Simulation summary

When the 180° domain wall on (100) in polar orthorhombic (Pca21) HfO2 (with the tetragonal pattern kept and the polar layers in register, strained across the polar axis by +1.5% along a and 0% along b) is calculated with LDA on r2SCAN+rVV10 geometries (remark: not checked against measurements), the domain-wall energy is 273.9 mJ/m² and the coherent domain-wall motion barrier per step, with O kept in its cation tetrahedron is 133.4 mJ/m².
When the 180° domain wall on (010) in polar orthorhombic (Pca21) Zr0.875Ce0.125O2 (with the tetragonal pattern reversed and the polar layers in register, which is locally Pbca, one random arrangement of 168 sites) is calculated with r2SCAN+rVV10 (remark: not checked against measurements), the domain-wall energy is -24 mJ/m² and the mean barrier for the wall to move one step, held flat (with oxygen crossing the cation plane) is 236 mJ/m².
When a 180° ferroelectric domain wall lying in the (10-10) plane of wurtzite Al0.917Yb0.083N (the zigzag inversion boundary IDB*, one random arrangement of 216 sites) is calculated with LDA on r2SCAN+rVV10 geometries (remark: not checked against measurements), the domain-wall energy is 207 mJ/m² and the mean areal energy barrier for flat-wall motion over one step is 503 mJ/m².
When a 180° ferroelectric domain wall lying in the (31-40) plane of wurtzite BeO (an IDB* with a kink every 3½ cells, whose step moves those kinks, at +2% biaxial strain across the polar axis) is calculated with PBEsol (remark: not checked against measurements), the domain-wall energy is 223.3 mJ/m², the barrier to domain-wall propagation by one step, whole wall moving together is 121.0 mJ/m² and the difference in polarization between the domains on either side of the wall is 235.9 μC/cm2.
We ran PBEsol on the 180° domain wall on (010) in polar orthorhombic (Pca21) Zr0.75Hf0.25O2 (with the tetragonal pattern kept and the polar layers in register, cations ordered with one Hf in each 12-atom cell) (remark: not checked against measurements) and found that its domain-wall energy is 335.5 mJ/m², its coherent domain-wall motion barrier per step, with O kept in its cation tetrahedron is 27.2 mJ/m² and its change in polarization across the wall, with oxygen staying in its cation tetrahedron is 108.9 μC/cm2.
When the 180° domain wall on (31-40) in wurtzite CuBr (an IDB* with a kink every 3½ cells, whose step moves those kinks) is calculated with HSE06 on r2SCAN+rVV10 geometries (remark: not checked against measurements; the cell's two walls may interact), the domain-wall energy is 195.3 mJ/m² and the barrier to domain-wall propagation by one step, whole wall moving together is 42.3 mJ/m².
We ran HSE06 on r2SCAN+rVV10 geometries on the 180° domain wall on (010) in polar orthorhombic (Pca21) Zr0.806Ti0.194O2 (with the tetragonal pattern kept and the polar layers in register, one random arrangement of 216 sites) (remark: not checked against measurements; the walls aren't all flat) and found that its domain-wall energy is 30 mJ/m².
We ran LDA on r2SCAN+rVV10 geometries on a 180° ferroelectric domain wall lying in the (31-40) plane of wurtzite GaN (an IDB* with a kink every 3½ cells, whose step moves those kinks, at +4% biaxial strain across the polar axis) (remark: not checked against measurements) and found that its domain-wall energy is 299.8 mJ/m² and its barrier to domain-wall propagation by one step, whole wall moving together is 116.4 mJ/m².
When a 180° ferroelectric domain wall lying in the (21-30) plane of wurtzite CdSe (an IDB* with a kink every 2½ cells, whose step moves those kinks) is calculated with r2SCAN+rVV10 (remark: not checked against measurements), the domain-wall energy is 122.7 mJ/m², the barrier to domain-wall propagation by one step, whole wall moving together is 60.6 mJ/m², the field for barrierless sideways motion of the domain wall as a whole at T = 0 K is 18 MV/cm and the difference in polarization between the domains on either side of the wall is 98.0 μC/cm2.
We ran PBEsol on r2SCAN+rVV10 geometries on a 180° ferroelectric domain wall lying in the (21-30) plane of wurtzite Al0.917Ga0.083N (an IDB* with a kink every 2½ cells, whose step moves those kinks, one random arrangement of 216 sites) (remark: not checked against measurements) and found that its domain-wall energy is 302 mJ/m².
We ran r2SCAN+rVV10 on a 180° ferroelectric domain wall lying in the (11-20) plane of wurtzite Zn0.833Mg0.167O (the armchair inversion boundary, one random arrangement of 240 sites) (remark: not checked against measurements) and found that its domain-wall energy is 205 mJ/m² and its mean areal energy barrier for flat-wall motion over one step is 126 mJ/m².
We ran LDA on r2SCAN+rVV10 geometries on the 180° domain wall on (110) in polar orthorhombic (Pca21) ZrO2 (a twin that exchanges a and b, by the operation (b,-a,-c)) (remark: not checked against measurements; the cell's two walls differ) and found that its domain-wall energy is 514.6 mJ/m² and its coherent domain-wall motion barrier per step, with O kept in its cation tetrahedron is 19.0 mJ/m².
When a 180° ferroelectric domain wall lying in the (11-20) plane of wurtzite Al0.583Mg0.208Ti0.208N (the armchair inversion boundary, one random arrangement of 240 sites) is calculated with r2SCAN+rVV10 (remark: not checked against measurements), the domain-wall energy is 228 mJ/m² and the mean areal energy barrier for flat-wall motion over one step is 204 mJ/m².
We ran r2SCAN+rVV10 on the 180° domain wall on (31-40) in wurtzite ZnS (an IDB* with a kink every 3½ cells, whose step moves those kinks, at -2% biaxial strain across the polar axis) (remark: not checked against measurements) and found that its domain-wall energy is 223.8 mJ/m², its barrier to domain-wall propagation by one step, whole wall moving together is 75.0 mJ/m², its field for barrierless sideways motion of the domain wall as a whole at T = 0 K is 25 MV/cm and its difference in polarization between the domains on either side of the wall is 136.1 μC/cm2.
When the 180° domain wall on (010) in polar orthorhombic (Pca21) Hf0.625Zr0.375O2 (with the tetragonal pattern reversed and the polar layers in register, which is locally Pbca, one random arrangement of 168 sites) is calculated with LDA on r2SCAN+rVV10 geometries (remark: not checked against measurements), the domain-wall energy is -34 mJ/m² and the mean barrier for the wall to move one step, held flat (with oxygen staying in its cation tetrahedron) is 576 mJ/m².
We ran PBEsol on t-PbTiO3, 180° domain wall, (110) wall plane (at +2% biaxial strain across the polar axis) (remark: not checked against measurements; the wall didn't survive in r2SCAN+rVV10; the domains themselves are metastable) and found that its domain-wall energy is 114.1 mJ/m² and its barrier to domain-wall propagation by one step, whole wall moving together is 23.1 mJ/m².
When a 180° ferroelectric domain wall lying in the (11-20) plane of wurtzite AlN (the armchair inversion boundary, at -3% biaxial strain across the polar axis) is calculated with HSE06 on r2SCAN+rVV10 geometries (remark: not checked against measurements), the domain-wall energy is 333.4 mJ/m² and the barrier to domain-wall propagation by one step, whole wall moving together is 410.1 mJ/m².
We ran LDA on r2SCAN+rVV10 geometries on the 180° domain wall on (010) in polar orthorhombic (Pca21) Hf0.5Zr0.5O2 (with the tetragonal pattern reversed and the polar layers shifted by half a cell, cations ordered in planes that alternate along c, at +1% biaxial strain across the polar axis) (remark: not checked against measurements; the cell's two walls differ) and found that its domain-wall energy is 332.1 mJ/m² and its coherent domain-wall motion barrier per step, with O kept in its cation tetrahedron is 307.5 mJ/m².
We ran LDA on r2SCAN+rVV10 geometries on the 180° domain wall on (010) in polar orthorhombic (Pca21) Hf0.750Ce0.250O2 (with the tetragonal pattern kept and the polar layers in register, one random arrangement of 216 sites) (remark: not checked against measurements; the walls aren't all flat) and found that its domain-wall energy is 60 mJ/m².
We ran PBEsol on r2SCAN+rVV10 geometries on a 180° ferroelectric domain wall lying in the (11-20) plane of wurtzite Al0.917Y0.083N (the armchair inversion boundary, one random arrangement of 240 sites) (remark: not checked against measurements) and found that its domain-wall energy is 239 mJ/m² and its mean areal energy barrier for flat-wall motion over one step is 248 mJ/m².
When a 180° ferroelectric domain wall lying in the (21-30) plane of wurtzite Zn0.833Mg0.167O (an IDB* with a kink every 2½ cells, whose step moves those kinks, one random arrangement of 216 sites) is calculated with HSE06 on r2SCAN+rVV10 geometries (remark: not checked against measurements), the domain-wall energy is 156 mJ/m².
When the 180° domain wall on (10-10) in wurtzite AgI (the zigzag inversion boundary IDB*, at +3% biaxial strain across the polar axis) is calculated with PBEsol (remark: not checked against measurements), the domain-wall energy is 33.2 mJ/m², the barrier to domain-wall propagation by one step, whole wall moving together is 49.8 mJ/m² and the difference in polarization between the domains on either side of the wall is 39.2 μC/cm2.
We ran LDA on r2SCAN+rVV10 geometries on the 180° domain wall on (11-20) in wurtzite Al0.667Mg0.167Ti0.167N (the armchair inversion boundary, one random arrangement of 240 sites) (remark: not checked against measurements) and found that its domain-wall energy is 251 mJ/m² and its mean areal energy barrier for flat-wall motion over one step is 153 mJ/m².
When a 180° ferroelectric domain wall lying in the (11-20) plane of wurtzite Al0.750Sc0.250N (the armchair inversion boundary, one random arrangement of 240 sites) is calculated with HSE06 on r2SCAN+rVV10 geometries (remark: not checked against measurements), the domain-wall energy is 237 mJ/m² and the mean areal energy barrier for flat-wall motion over one step is 195 mJ/m².
When a 180° ferroelectric domain wall lying in the (10-10) plane of wurtzite Al0.870La0.130N (the zigzag inversion boundary IDB*, one random arrangement of 216 sites) is calculated with HSE06 on r2SCAN+rVV10 geometries (remark: not checked against measurements; the walls aren't all flat), the domain-wall energy is 181 mJ/m² and the mean areal energy barrier for flat-wall motion over one step is 558 mJ/m².
When the 180° domain wall on (11-20) in wurtzite Ga0.933Sc0.067N (the armchair inversion boundary, one random arrangement of 240 sites) is calculated with HSE06 on r2SCAN+rVV10 geometries (remark: not checked against measurements), the domain-wall energy is 327 mJ/m² and the mean areal energy barrier for flat-wall motion over one step is 299 mJ/m².
We ran r2SCAN+rVV10 on a 180° ferroelectric domain wall lying in the (11-20) plane of wurtzite Al0.667Sc0.333N (the armchair inversion boundary, one random arrangement of 240 sites) (remark: not checked against measurements) and found that its domain-wall energy is 224 mJ/m² and its mean areal energy barrier for flat-wall motion over one step is 158 mJ/m².
When a 180° ferroelectric domain wall lying in the (10-10) plane of wurtzite Al0.667Zn0.167Hf0.167N (the zigzag inversion boundary IDB*, one random arrangement of 216 sites) is calculated with LDA on r2SCAN+rVV10 geometries (remark: not checked against measurements), the domain-wall energy is 191 mJ/m² and the mean areal energy barrier for flat-wall motion over one step is 307 mJ/m².
We ran PBEsol on a 180° ferroelectric domain wall lying in the (10-10) plane of wurtzite CdS (the zigzag inversion boundary IDB*, at +3% biaxial strain across the polar axis) (remark: not checked against measurements) and found that its domain-wall energy is 79.3 mJ/m², its barrier to domain-wall propagation by one step, whole wall moving together is 131.1 mJ/m² and its difference in polarization between the domains on either side of the wall is 96.1 μC/cm2.
When the 180° domain wall on (010) in polar orthorhombic (Pca21) Zr0.944Ti0.056O2 (with the tetragonal pattern kept and the polar layers in register, one random arrangement of 216 sites) is calculated with r2SCAN on r2SCAN+rVV10 geometries (remark: not checked against measurements; the walls aren't all flat), the domain-wall energy is 222 mJ/m².
When the 180° domain wall on (10-10) in wurtzite Al0.796Sc0.204N (the zigzag inversion boundary IDB*, one random arrangement of 216 sites) is calculated with LDA on r2SCAN+rVV10 geometries (remark: not checked against measurements), the domain-wall energy is 190 mJ/m².
When a 180° ferroelectric domain wall lying in the (11-20) plane of wurtzite Al0.917Lu0.083N (the armchair inversion boundary, one random arrangement of 240 sites) is calculated with HSE06 on r2SCAN+rVV10 geometries (remark: not checked against measurements), the domain-wall energy is 249 mJ/m² and the mean areal energy barrier for flat-wall motion over one step is 275 mJ/m².